Calculated properties

| compound | symmetry | case | method | remark | result |
|---|---|---|---|---|---|
| ZrCp(NMe2)3 adsorbed on α-cristobalite SiO2(101) with 2.4 OSiMe3 and 2.4 OH per nm² | - | coverage 0.61 per nm², intact | r2SCAN+rVV10 | distant slab atoms move, so it may depend on the cell's size; one of several forms of this termination | adsorbate charge state from Bader charge analysis (net charge, electron gain negative) 0.01 e; VL shift upon adsorption 0.11 eV |
| gadolinium-doped Hf₀.₅Zr₀.₅O₂, monoclinic P21/c polymorph, 6.25% cation-site substitution, 1.56% of O sites vacant as compensation | - | clamped to the polar phase's (001) plane at 0% biaxial strain, in its own lowest orientation, one quasi-random Hf15Zr15Gd2O63 cell | r2SCAN+rVV10 | - | mean atomic charge of Gd from Bader analysis 2.20 e; mean atomic charge of Hf from Bader analysis 2.71 e; mean atomic charge of Zr from Bader analysis 2.68 e; mean atomic charge of O from Bader analysis -1.35 e |
| In₂O₃ in the amorphous state | - | O atom (bonded to 4 In at 2.04 to 2.48 Å), defect-free, quenched sample 2 | r2SCAN with semicore states | such values missed their lab check; a learned potential made the glass | electric quadrupole coupling constant C_Q of the O-17 nucleus 3.72 MHz |
| amorphous indium gallium zinc oxide with an atomic ratio of In:Ga:Zn = 1:3:6 | - | O atom (bonded to 1 In and 2 Zn; to 1 In and 3 Zn without the defect; 3.35 Å from the defect) at an O vacancy (charge +2; the missing O was bonded to 1 Ga and 3 Zn; nearest metals Zn at 2.1 Å, Ga at 2.3 Å, Zn at 2.5 Å, Zn at 2.6 Å and Zn at 3.1 Å) | HSE06 on r2SCAN geometries | such values missed their lab check; a learned potential made the glass; includes a lasting rearrangement of the glass | electric quadrupole coupling constant C_Q of the O-17 nucleus 4.37 MHz |
| amorphous InGaZnO4 of low density (5.24 g/cm³) | - | In atom (with a share of the trapped electrons; neighbours O at 2.09, 2.14 and 2.18 Å; nearest metal In at 2.90 Å; 3.9 Å from the defect) at an O vacancy holding one H (charge -1; as H on metal; the missing O was bonded to 2 Ga and 1 Zn; nearest metals Ga at 1.8 Å, Ga at 1.9 Å, Zn at 2.4 Å, Zn at 3.1 Å and Zn at 3.3 Å) | LAK on r2SCAN geometries | such values missed their lab check, which had only other elements; a learned potential made the glass; metals trap two of the electrons, and in HSE06 such forms are almost never as stable as charge +1; the sign means little, as η is near 1 | ¹¹⁵In quadrupolar coupling constant C_Q 438 MHz; EFG asymmetry parameter η 0.93 |
| 4H-SiC | - | B_Si–O_C complex, 4H polytype, charge +1, on the Si site with 4 C at 1.88 to 1.89 Å and the C site with 4 Si at 1.88 to 1.90 Å, atom: O with 3 Si at 1.84 to 1.85 Å, part of the defect | HSE06 ΔSCF on r2SCAN geometries | such values missed their lab check | O 1s core-level shift with respect to O_C in the +2 charge state -0.72 eV |
| adsorbed-state dissociation Al(CH₃CH(CH₂)CH₃)F₂* → AlF₂* + CH₃CH(CH₂)CH₃* on NiAl(110) terminated by both Al and Ni | - | - | rev-vdW-DF2 | - | aluminum-carbon distance in the activated complex (bond being broken) 2.91 Å; magnitude of the imaginary frequency at the transition state in the rigid-slab approximation 89 cm-1; net adsorbate charge at the transition state from Bader analysis -0.37 e; ZPE difference between transition state and initial state -0.03 eV |
| Ru thermal ALD on Ru(0001) with Ru(TMM)(CO)₃ as precursor and O₂ then NH₃ as co-reactants | - | doses: 10 Pa for 2 s then 100 Pa for 10 s then 100 Pa for 10 s, with 5 s purges, tmm: trimethylenemethane | a mean-field microkinetic model on RPBE//rev-vdW-DF2 (worse than guessing on published processes) | this model missed its lab check; the model has no sink for the precursor's carbon, so any that stays limits growth | minimum ALD-window substrate temperature (50–400 °C scanned) 150 °C |
| gaseous YO(OH)⁻ | - | doublet, anion of: hydroxooxoyttrium | ωB97X-D3(BJ) | - | harmonic frequency ω_1 (of 6 modes, lowest first) 152 cm-1; harmonic frequency ω_2 (of 6 modes, lowest first) 374 cm-1; harmonic frequency ω_3 (of 6 modes, lowest first) 397 cm-1; harmonic frequency ω_4 (of 6 modes, lowest first) 508 cm-1; harmonic frequency ω_5 (of 6 modes, lowest first) 784 cm-1; harmonic frequency ω_6 (of 6 modes, lowest first) 3955 cm-1 |
| Si(111) with one Br on each top Si atom | - | etch step (*Si)3SiBr + H(g) → Si-H-Si, with the radical bridging the two atoms whose bond has parted (H• breaking the Si-Si back bond), 1.15 nm² cell | r2SCAN+rVV10 | its electronic state is in doubt | difference in zero-point vibrational energy between the product and the separated reactants 0.18 eV |
| oxygen–fluorine neutral-atom pair in isolation | - | lowest electronic state found, relative to the separate atoms | scalar-relativistic Hartree-Fock | not checked against measurements | interaction energy at a separation of 0.8 Å 25.37 eV; interaction energy at a separation of 0.9 Å 12.27 eV; interaction energy at a separation of 1 Å 5.603 eV; interaction energy at a separation of 1.1 Å 2.387 eV; interaction energy at a separation of 1.2 Å 1.019 eV |
| hydroxylated MgO(111) with 13.1 bridging OH per nm² | - | reaction OH* + aniline → NHPh* + H2O (surface group's replacement), 0.91 nm² cell | rev-vdW-DF2//r2SCAN+rVV10 | not checked against measurements | adsorption energy before reaction (negative if bound) -0.50 eV |
| β-Ga₂O₃ | C2/m, no. 12 | Co_Ga center, charge +1, spin 1/2, on the Ga site with 6 O at a mean 2.00 Å, about Cs symmetry, nucleus: Co with 6 O at 1.84 to 1.95 Å, part of the defect and with the most spin | r2SCAN on HSE06 geometries | transition-metal guests' couplings missed their lab check; the orbital term is left out, and may be large; in a test radical the isotropic part was over 25% off the all-electron value | isotropic hyperfine coupling constant of ⁵⁹Co -97.6 MHz; anisotropic ⁵⁹Co hyperfine parameter b (A∥ = a + 2b) -99.8 MHz |
| clean 2×1 Si(001) with all top-layer sites occupied by germanium | - | reaction C (adatom) + Ge (top layer) → C (top layer) + Ge (adatom) (an adatom's exchange into the top layer), 2.36 nm² cell | transition-state theory on HSE06-D3(BJ)//r2SCAN+rVV10 | not checked against measurements | log₁₀ of the first-order rate constant for barrier crossing at 400 °C, in s⁻¹ 7.0; log₁₀ of the first-order rate constant for barrier crossing at 600 °C, in s⁻¹ 8.3; log₁₀ of the first-order rate constant for barrier crossing at 800 °C, in s⁻¹ 9.1; log₁₀ of the first-order rate constant for barrier crossing at 1000 °C, in s⁻¹ 9.7 |
| L21 Ni₂ZrAl | - | r2SCAN structure | r2SCAN with spin–orbit coupling + Boltzmann transport with a constant mean free path | the same calculation in r2SCAN missed its lab check; the lattice has imaginary phonons at 295 K in one or more functionals | ordinary Hall coefficient R0 in the weak-field limit at 295 K (negative for electron-like carriers) 0.017 ×10⁻¹⁰ m³/C |
| gaseous OsH3 | - | name: osmium trihydride | ωB97M-V//ωB97X-D3(BJ) | - | proportion of Os 5d character in the vertically ionised molecular orbital 100 %; root-mean-square (RMS) radius of the orbital from which the electron is removed in vertical ionization 1.1 Å |
| alpha-Al₂O₃ | R3̄c, no. 167 | Mo_Al center, neutral, 3 unpaired electrons, 1e20 defects/cm³ | PBEsol (partly with r2SCAN force constants) + T-matrix and Boltzmann transport | the same calculation in r2SCAN missed its lab check; leaves out scattering by the defect's spin or reorientation | mode-averaged phonon-defect scattering rate at 2 THz with only the interatomic force constants (IFCs) perturbed 0.34 ns⁻¹; mode-averaged phonon-defect scattering rate at 3 THz with only the interatomic force constants (IFCs) perturbed 1.8 ns⁻¹; mode-averaged phonon-defect scattering rate at 4 THz with only the interatomic force constants (IFCs) perturbed 5.7 ns⁻¹; mode-averaged phonon-defect scattering rate at 6 THz with only the interatomic force constants (IFCs) perturbed 29 ns⁻¹; mode-averaged phonon-defect scattering rate at 8 THz with only the interatomic force constants (IFCs) perturbed 45 ns⁻¹; mode-averaged phonon-defect scattering rate at 12 THz with only the interatomic force constants (IFCs) perturbed 93 ns⁻¹ |
| gas-phase reaction Mo(MeCp)(CO)(NO) + HOSiH2OSiH2OH → MoH(OSiH2OSiH2OH)(MeCp)(CO)(NO) | - | second reactant: a molecular model of a pair of neighbouring silanols; surface modeled: silica | ωB97X-D3(BJ) | - | entropy of activation at 298 K with respect to the free reactants (singlet channel, 1 bar standard state) -213.9 J/(mol K); zero-point energy of the singlet transition state relative to the separated reactants -5.5 kJ/mol |
| reactant complex of the gas-phase reaction Ru(tmm)(CO)2 + SiH(OSiH3)3 → RuH(Si(OSiH3)3)(tmm)(CO)2 | - | singlet; second reactant: a molecular model of a hydride; surface modeled: silica; tmm: trimethylenemethane | ωB97X-D3(BJ) | - | entropy minus the summed entropies of the isolated reactants, all at 1 bar and 298 K -196.4 J/(mol K); r(Ru–Si) for the extra bond linking the two reactants 2.42 Å; Mayer bond order of the additional Ru–Si bond between the two reactants 0.67; r(Ru–H) for the extra bond linking the two reactants 1.64 Å; Mayer bond order of the additional Ru–H bond between the two reactants 0.50; r(C–Si) for the extra bond linking the two reactants 2.88 Å |
| Si–Br bond scission in SiH₃-Br by F⁻(aq) | - | 3 further explicit waters, etchant at 1 mol/L, associative path | DLPNO-CCSD(T)/CBS//B3LYP-D4 plus ωB97M-V/SMD solvation | this method missed its lab check; the change with temperature is unreliable; rough, as its top isn't a saddle | per-bond log10 TST rate (rate in s⁻¹) for 1 M etchant at T = 80 °C 7.0 |
| bare RuAl (110) substrate | - | N atom (in C6H18N3Si; bonded to 2 C and Si, and to Ru of the surface) of reacted SiH(NMe2)3 (split into C6H18N3Si (on Ru) and H (on Ru)), coverage 1.00 per nm² | r2SCAN ΔSCF on r2SCAN+rVV10 geometries | not checked against measurements; other products may be lower | work-function-corrected N 1s BE shift (adsorbate-free surface Φ added) relative to N coordinated to 2 C and one Si in tris(dimethylamino)silane (TDMAS) vapor -0.28 eV; initial-state part of the N 1s shift (relative to N bonded to 2 C and Si in gaseous SiH(NMe2)3, after adding the adsorbate-free surface's work function) 2.28 eV; final-state (screening) part of the N 1s shift (relative to N bonded to 2 C and Si in gaseous SiH(NMe2)3, after adding the adsorbate-free surface's work function) -2.56 eV |
| cubic In₄AsP₃ | P4̄3m, no. 215 | Si_P center, an ordered alloy, with the pure elements as reservoirs | DFT-HSE06 | not converged with the cell's size; not checked against measurements | E_form at the VBM (q = 0) 2.29 eV |
| polar orthorhombic (Pca21) ZrO2 with Mg on 3.12% of the cation sites and compensating vacancies on 1.56% of the O sites | - | clamped to the polar phase's (111) plane at +3% biaxial strain, in its own lowest orientation, one quasi-random Zr31MgO63 cell | DFT-r2SCAN | not checked against measurements; the best-oriented polar phase is strongly distorted | shortest pseudocubic lattice parameter 5.135 Å; length of the middle pseudocubic axis 5.145 Å; longest pseudocubic lattice parameter 5.354 Å |
| surface reaction WO₂Cl₂(ads) + SiH₃(ads) → WO₂Cl(ads) + SiH₃Cl(ads) on W(110) | - | - | harmonic transition-state theory on r2SCAN+rVV10//rev-vdW-DF2 | the same calculation in rev-vdW-DF2 missed its lab check on barriers; a pose with a barely broken bond is lower | log10 of the forward rate constant in site⁻¹ s⁻¹ at 200 °C and unit coverages 0.1; log10 of the forward rate constant in site⁻¹ s⁻¹ at 300 °C and unit coverages 2.4; log10 of the forward rate constant in site⁻¹ s⁻¹ at 400 °C and unit coverages 4.0 |
| amorphous indium gallium zinc oxide with an atomic ratio of In:Ga:Zn = 1:2:1 | - | O atom (bonded to 1 In, 2 Ga and 1 Zn at 1.85 to 2.42 Å), defect-free, quenched sample 4 | HSE06 on r2SCAN geometries | such values missed their lab check; a learned potential made the glass | electric quadrupole coupling constant C_Q of the O-17 nucleus -3.59 MHz |
| a-HfO₂ with a surface OH coverage of 6.7 per nm² | - | reaction MoCl5 → MoCl4* + Cl* at a full inhibitor layer of bis(dimethylamino)dimethylsilane (bound by SiMe2(NMe2)2 + H* → SiC4H12N* + C2H7N; 1.7 per nm²), 1.19 nm² cell, gas at 10 Pa | transition-state theory on r2SCAN+rVV10 | not checked against measurements; a higher saddle may lie on the way; a surface atom is drawn up, over an unknown barrier; an unconfirmed saddle; one patch of a glass that a learned potential made; the product can fall back, so it assumes a further step that takes 1 s; with estimated vibrations | log10 of net reaction events per site per second at 250 °C, disregarding competing reactions 2.1; log10 of net reaction events per site per second at 400 °C, disregarding competing reactions 1.1; log10 of net reaction events per site per second at 550 °C, disregarding competing reactions -1.2 |
| CHCHC adsorbed on Si-terminated ZrSi2(021) (axes c < a < b) | - | - | RPBE//rev-vdW-DF2 | the same calculation in rev-vdW-DF2 missed its lab check | E_form using CH₄ gas and H₂ gas as references 3.90 eV |
| 6.25 cat.% Al-doped HfO₂ in the m-phase (P21/c) with 1.56% of its O sites vacant for charge balance and the dopants progressively filling adjoining cation layers perpendicular to the b direction of the ferroelectric cell | - | stress-free, Hf30Al2O63 cell | DFT (LDA) | not checked against measurements | mean optical dielectric constant 4.87 |
| β-Si₃N₄(0001) surface terminated with 6.0 OH nm⁻² and 6.0 NH nm⁻² | - | reaction OH* + Hacac → acac* + H2O (Hacac = acetylacetone (enol)), 1.50 nm² cell | r2SCAN+rVV10 | the slab has a lower form | d(Si–O) of the new bond in the product 1.66 Å |
| Sb-substituted 3C-SiC (F-43m, 0.926% of the Si sublattice, dopant concentration 4.5×10²⁰ cm⁻³) | - | periodic array of neutral dopants, at the undoped r2SCAN lattice, no spin-orbit coupling | DFT-r2SCAN | not checked against measurements | εF − εc for rigid undoped-host bands at matched electron concentration 0.305 eV; rigid-band density of states at the Fermi level of the undoped host at the same electron concentration 2.3e+21 per eV per cm³ |
| reaction in which peracetic acid oxidizes the Si–Ge bond of the SiGe model cluster Si(GeH₃)₂F–GeH₃ in water | - | 3 further explicit waters, etchant at 1 mol/L, multistep oxidation | ωB97M-V/C-PCM//B3LYP-D4 | this method missed its lab check; in ωB97M-V/SMD it lies below a neighboring minimum, so is no barrier from that side | relative Gibbs energy of TS1 (Si-O bond forming and H transfer, 25 °C, separated reactants taken as zero) 55.7 kJ/mol |
| elementary step H₂O* → OH* + H* on the Si-terminated (011) surface of IrSi (axes b < a < c) | - | - | harmonic transition-state theory on optB88-vdW//rev-vdW-DF2 | the same calculation in rev-vdW-DF2 missed its lab check on barriers | lg(k_fwd/s⁻¹) at 200 °C 11.1; lg(k_fwd/s⁻¹) at 300 °C 11.3; lg(k_fwd/s⁻¹) at 400 °C 11.5; log10(k_rev/s⁻¹) at 300 °C, per site at unit coverages 2.7; reactive sticking coefficient at 300 °C (log10) 0.0 |